DFT results

DFT-PBEsol gives SnInAgTe2Se2 [P1] a bulk modulus of 28 GPa.
MACE-MPA-0 (machine-learned potential) predicts that Ir4In4AlB [C2/m] has a bulk modulus of 141 GPa.
DFT-PBEsol predicts that Zn2RbCsP2 [P-3m1] has a bulk modulus of 39 GPa.
PET-OMat-S (machine-learned potential) gives Ni2PtCoAl8 [C2/m] a bulk modulus of 115 GPa.